Computed values

According to hybrid DFT (HSE06), Na on Si's site in zinc-blende GeSi (space group F-43m) (ordered model, neutral, 1 unpaired electron) (remark: rough, as its spin state depends on the k-points; rough, as an atom is too loosely held to be harmonic) has an on-site force constant of Na (softest direction) of 2.1 eV/Å², an on-site force constant of Na (intermediate direction) of 2.6 eV/Å² and an on-site force constant of Na (stiffest direction) of 5.1 eV/Å².